Calculated properties

At the r²SCAN level, CePtGe (space group Amm2) shows a crystallographic density D_x of 10.16 g/cm^3, a decomposition energy ΔE_d (compound minus competing phases) of 34 meV/atom, a crystal binding energy relative to isolated atoms of 5.64 eV per atom and a density of states at the Fermi level of 1.11 per eV per atom.
At the r²SCAN level, rhombohedral NaAuH2 (space group R-3m, No. 166) shows a crystallographic density D_x of 6.38 g/cm^3, a decomposition energy ΔE_d (compound minus competing phases) of -18 meV/atom and a crystal binding energy relative to isolated atoms of 2.53 eV per atom.